Relaxed structures from a DFT study of the aqueous half-reaction [Ni(HO2)(H2O2)(O2)(H2O)3] + e⁻ ⇌ [Ni(HO2)3(H2O)3]⁻; ligand, in any protonation state: peroxide

They can include metastable forms and fragments. Learned potentials proposed many of the starting structures.

A dissolved species (7 H, 1 Ni and 8 O atoms, doublet), relaxed in B3LYP-D4 in a continuum of water:
16
pbc="F F F"
Ni -0.38 0.209 0.292
O 0.513 -0.128 -1.589
O 0.927 -1.512 -1.671
O -2.235 -0.358 -0.275
O -2.957 0.588 -0.84
O 1.219 -1.838 1.541
O 0.024 -1.698 0.719
O 1.28 0.809 1.34
O -1.003 2.134 -0.068
H -0.159 -0.057 -2.294
H 0.613 -1.824 -0.751
H 0.855 -2.116 2.4
H 1.668 -0.064 1.582
H 1.958 1.29 0.837
H -1.858 1.919 -0.529
H -0.466 2.646 -0.695

A dissolved species (9 H, 1 Ni and 9 O atoms, doublet), relaxed in B3LYP-D4 in a continuum of water:
19
pbc="F F F"
Ni 0.037 -0.303 -0.098
O -1.19 0.469 1.142
O -0.703 1.687 1.703
O 1.23 -1.22 -1.262
O 1.75 -0.346 -2.27
O 0.37 -1.706 1.122
O -0.853 -2.144 1.707
O -1.646 -1.415 -0.883
O 1.657 0.869 0.673
O -0.31 1.125 -1.464
H -1.07 2.376 1.118
H 2.571 0.001 -1.874
H -1.162 -1.344 2.182
H -1.866 -1.981 -0.118
H -2.423 -0.845 -1.004
H 1.155 1.431 1.299
H 2.238 0.321 1.226
H -0.225 2.027 -1.113
H 0.44 0.997 -2.087

A dissolved species (7 H, 1 Ni and 8 O atoms, doublet), relaxed in B3LYP-D4 in a continuum of water:
16
pbc="F F F"
Ni -0.197 -0.554 -0.378
O 0.465 -2.357 -1.158
O -0.833 -2.475 -0.928
O 0.174 -1.307 1.609
O 1.113 -0.43 2.271
O 1.277 0.759 0.017
O 0.692 2.094 0.143
O -1.624 0.757 0.372
O -0.635 0.14 -2.295
H 0.657 -2.154 1.558
H 1.348 0.17 1.478
H 1.14 2.455 0.928
H -1.946 0.52 1.257
H -1.041 1.541 0.499
H -0.074 -0.257 -2.982
H -0.514 1.099 -2.391

A dissolved species (9 H, 1 Ni and 9 O atoms, doublet), relaxed in B3LYP-D4 in a continuum of water:
19
pbc="F F F"
Ni 0.055 -0.352 -0.016
O -1.21 0.418 1.184
O -0.8 1.7 1.66
O 1.295 -1.267 -1.136
O 1.813 -0.406 -2.156
O 0.392 -1.722 1.243
O -0.834 -2.199 1.787
O -1.583 -1.524 -0.812
O 1.626 0.844 0.822
O -0.295 1.026 -1.432
H -1.211 2.324 1.034
H 2.631 -0.047 -1.765
H -1.161 -1.43 2.298
H -1.804 -2.069 -0.032
H -2.369 -0.976 -0.966
H 2.135 1.326 0.151
H 1.083 1.52 1.279
H -0.232 1.941 -1.109
H 0.47 0.893 -2.036

A dissolved species (9 H, 1 Ni and 9 O atoms, quartet), relaxed in B3LYP-D4 in a continuum of water:
19
pbc="F F F"
Ni -0.149 0.284 -0.154
O -1.955 0.382 -2.35
O -1.954 0.574 -1.049
O -0.38 -1.707 0.2
O -1.342 -1.915 1.281
O 1.831 -0.007 0.768
O 1.935 -1.382 1.205
O 0.607 -0.115 -2.067
O -0.94 0.676 1.739
O 0.343 2.318 -0.398
H -0.895 -2.564 1.852
H 2.513 0.055 0.073
H 1.033 -1.72 0.856
H -0.272 -0.041 -2.529
H 0.89 -1.037 -2.181
H -1.712 1.263 1.734
H -1.288 -0.228 1.929
H 0.905 2.673 0.31
H 0.83 2.493 -1.22

A dissolved species (9 H, 1 Ni and 9 O atoms, quartet), relaxed in B3LYP-D4 in a continuum of water:
19
pbc="F F F"
Ni -0.218 0.284 -0.209
O -2.091 0.231 -2.35
O -2.049 0.52 -1.067
O -0.46 -1.674 0.294
O -1.392 -1.785 1.416
O 1.779 0.041 0.688
O 1.882 -1.3 1.217
O 0.477 -0.26 -2.107
O -1.026 0.845 1.637
O 0.295 2.285 -0.63
H -0.935 -2.394 2.023
H 2.448 0.051 -0.021
H 0.969 -1.654 0.913
H -0.415 -0.212 -2.548
H 0.751 -1.19 -2.162
H -1.289 -0.055 1.944
H -0.367 1.161 2.275
H 0.764 2.737 0.091
H 0.878 2.37 -1.402

A dissolved species (9 H, 1 Ni and 9 O atoms, quartet), relaxed in B3LYP-D4 in a continuum of water:
19
pbc="F F F"
Ni -0.141 0.191 0.032
O -0.162 1.442 -2.546
O 0.479 0.487 -1.905
O 1.274 -1.187 0.414
O 1.269 -2.168 -0.666
O 1.428 1.588 0.613
O 2.693 0.92 0.409
O -1.473 1.759 -0.316
O -1.392 -1.384 -0.593
O -0.778 0.089 2.048
H 1.463 -2.995 -0.191
H 1.414 1.753 1.575
H 2.36 -0.045 0.334
H -2.408 1.503 -0.309
H -1.227 1.892 -1.274
H -1.881 -1.201 -1.411
H -0.687 -2.018 -0.846
H -1.742 0.112 2.163
H -0.491 -0.738 2.469

A dissolved species (9 H, 1 Ni and 9 O atoms, quartet), relaxed in B3LYP-D4 in a continuum of water:
19
pbc="F F F"
Ni -0.18 -0.154 -0.081
O -0.499 2.393 -1.536
O -0.819 1.011 -1.808
O -1.744 0.706 0.932
O -2.86 0.009 0.908
O 1.044 1.412 0.223
O 1.001 1.755 1.64
O -1.523 -1.679 -0.568
O 0.476 -0.989 1.74
O 1.307 -1.084 -1.263
H -0.273 0.803 -2.59
H 0.148 2.262 -0.753
H 1.92 2.024 1.814
H -2.284 -1.313 -0.039
H -1.307 -2.537 -0.17
H 0.837 -0.171 2.143
H 1.237 -1.584 1.637
H 2.204 -0.81 -1.011
H 1.313 -2.054 -1.219

A dissolved species with 12 outer waters (33 H, 1 Ni and 21 O atoms, quartet), relaxed in B3LYP-D4 in a continuum of water:
55
pbc="F F F"
Ni -1.591 -0.14 -0.017
O -1.57 1.893 -2.196
O -2.232 0.626 -1.97
O -3.292 0.608 0.807
O -4.128 -0.32 1.226
O -0.516 1.592 0.046
O -0.962 2.605 0.986
O -2.657 -1.9 -0.401
O -1.022 -0.8 1.887
O 0.072 -1.088 -0.967
H -1.818 0.019 -2.667
H -1.091 1.976 -1.282
H -0.166 3.214 1.009
H -3.339 -1.829 0.3
H -2.093 -2.683 -0.219
H -1.186 -0.051 2.52
H -0.045 -0.977 1.969
H 0.914 -0.706 -0.64
H 0.051 -2.047 -0.722
O 0.716 -4.005 2.088
H 1.072 -4.843 2.419
H -0.119 -3.833 2.594
O 1.093 1.614 -3.069
H 0.133 1.667 -2.854
H 1.409 0.864 -2.539
O -1.026 -1.089 -3.529
H -0.494 -0.686 -4.256
H -0.401 -1.213 -2.785
O 1.587 -1.348 2.203
H 1.53 -2.312 2.037
H 1.964 -0.928 1.408
O 0.5 0.25 -5.426
H 0.862 0.804 -4.696
H 1.258 -0.248 -5.767
O -1.702 -3.203 3.053
H -1.577 -2.304 2.663
H -1.82 -3.052 4.002
O 1.936 0.639 0.19
H 1.055 1.124 0.166
H 2.494 1.075 -0.472
O 1.26 4.081 0.992
H 1.824 3.486 1.537
H 1.589 3.972 0.068
O -0.489 -3.64 -0.308
H -0.009 -3.913 0.514
H -0.356 -4.351 -0.952
O 2.079 3.819 -1.643
H 3.038 3.828 -1.78
H 1.756 3.037 -2.15
O -1.365 1.414 3.377
H -0.598 1.567 3.949
H -1.183 1.936 2.552
O 2.607 2.123 2.46
H 2.477 1.487 1.719
H 3.568 2.193 2.566
